Computed values

hydrogenated amorphous silicon carbide (SiC:H) with 42% H (modelled as Si40C44H60), reaction Si-CH3 + NH3 → Si-NH2 + CH4 of one molecule with one Si-CH3 bond, at one 1.88 Å bond picked as typical, with the attacked Si bonded to 4 C, and the leaving C to 3 H and 1 Si at angles of 106°, 108° and 120° to the bond, in the product by r2SCAN+rVV10 (remark: the glass is a bond-switching model) => Bader atomic charge Q of the attacked silicon centre 2.89 e, Bader charge of the nitrogen from the molecule -1.63 e
OH-covered a-InGaZnO4 with 6.9 OH nm⁻², reaction O-H* + O-WF5* → (O)2WF4* + HF (later ligand exchange; following O-H* + WF6 → O-WF5* + HF; the grafted W is bonded to one O and one OH of the surface), 1.16 nm² surface cell by transition-state theory on rev-vdW-DF2//r2SCAN+rVV10 (remark: r2SCAN+rVV10 missed its lab check on barriers; one patch of a glass that a learned potential made) => lg(k/s⁻¹) at 100 °C 3.4, lg(k/s⁻¹) at 200 °C 5.4, lg(k/s⁻¹) at 300 °C 6.7, lg(k/s⁻¹) at 400 °C 7.7
Si–N bond cleavage in Si(OH)3-NH2 (silicon nitride cluster model) via acid hydrolysis with aqueous H3O⁺, 6 extra explicit H2O, [etchant] = 1 M, associative pathway by ωB97M-V/SMD//B3LYP-D4 (remark: this method missed its lab check; in ωB97M-V/SMD it lies below a neighboring minimum, so is no barrier from that side) => ΔG of TS2 vs. separated reactants (H transfer, 25 °C) -13.8 kJ/mol
Si(111) with 100% of its topmost atoms present as Si–H (one H each), band of the symmetric C-H stretch of CH3 bonded to N (3 modes per cell) at the reacting site after the step Si-H* + Hf(NEtMe)4 → Si-Hf(NEtMe)3* + HNEtMe, cell area 1.2 nm² by rev-vdW-DF2 (remark: not checked against measurements; the product may have lower forms) => IR band intensity per simulation cell (electric field along the surface normal) 3.1 km/mol
NO adsorbed on amorphous SiO2 with 4.1 Si-CH3 per nm², coverage 0.69 per nm², intact by ωB97M-V//r2SCAN+rVV10 (remark: not checked against measurements; one small patch, and a learned potential made the glass; at best metastable, as a reacted form is lower in r2SCAN+rVV10) => adsorbate binding energy Eb (more negative = stronger binding) -0.24 eV
amorphous In-Ga-Zn-O (In:Ga:Zn = 1:3:6), Zn atom (neighbours O at 1.92, 1.97 and 1.99 Å; H at 1.79 Å; nearest metal Zn at 2.88 Å; 1.79 Å from the defect) at an O vacancy holding one H (charge +1; as H on metal; the missing O was bonded to 1 In and 2 Zn; nearest metals Zn at 1.9 Å, In at 2.1 Å, Zn at 2.4 Å, Zn at 3.0 Å and Zn at 3.0 Å) by HSE06 on r2SCAN geometries (remark: such values missed their lab check; a learned potential made the glass) => ⁶⁷Zn quadrupolar coupling constant C_Q 21.8 MHz, asymmetry parameter of the nuclear quadrupole interaction 0.76
slab model of the tetragonal ZrO2 (110) surface (P42/nmc, free-standing, 8 cation layers), indexing cell: 3.6 × 3.6 × 5.2 Å, surface substitution: O → 2 F, count on each face: 2 per 26 Å² cell by r2SCAN on r2SCAN+rVV10 geometries (remark: not checked against measurements) => parent bulk phase energy with the monoclinic (P21/c) bulk set to zero 79.8 meV per cation
clean (100) surface of TiN, reaction RuO4 → RuO3* + O* at a full inhibitor layer of thiophene (bound by thiophene → C4H3S* + ½ H2; 3.9 per nm²), less one molecule per cell,, supercell area 1.78 nm², p_gas = 10 Pa by transition-state theory on r2SCAN+rVV10 (remark: not checked against measurements; an unconfirmed saddle; other bonds change too; with estimated vibrations) => log10 of the reverse rate constant in s⁻¹ at 250 °C 6.0
amorphous Al2O3 film surface with an areal OH density of 7.2/nm², reaction [C5H7O2]* + MoCl5 → Cl* + [C5H7O2]MoCl4* at a full inhibitor layer of acetylacetone (enol) (bound by Hacac + OH* → C5H7O2* + H2O; 3.6 per nm²), less one molecule per cell,, supercell area 1.11 nm², p_gas = 10 Pa by transition-state theory on optB88-vdW//r2SCAN+rVV10 (remark: not checked against measurements; an unconfirmed saddle; one patch of a glass that a learned potential made; the slab has a lower form; with estimated vibrations) => log10 of the forward rate constant from the adsorbed state (s⁻¹) at 400 °C -1.8
alpha-NbO2, Pd_i center by HSE06 hybrid DFT (remark: this charge state isn't settled) => nearest-neighbour Pd–O distance, charge state +4 1.96 Å, nearest-neighbour Pd–O distance, charge state 0 2.00 Å
Cl substituting for Al at the Σ5 (310)[001] symmetric tilt grain boundary in CsCl-type NiAl, one solute atom per 0.78 nm² by DFT (PBEsol) (remark: not checked against measurements; a lower, rearranged form isn't counted) => Rice-Wang embrittlement energy per solute atom, signed negative for embrittlers and positive for cohesion enhancers, solute at its lowest-energy site on either fracture surface -2.73 eV
aqueous equilibrium [MoOCl(OH)3(H2O)]⁻ ⇌ [MoO2Cl(OH)2]²⁻ + H2O + H⁺ by LC-ωPBE-D3(BJ)/SMD//B3LYP-D4 with no outer waters and a literature proton hydration energy (remark: the same calculation in ωB97M-V/SMD missed its lab check; the method's mean absolute error on like measurements is 4.1 log units) => pK_a at 25 °C 15.6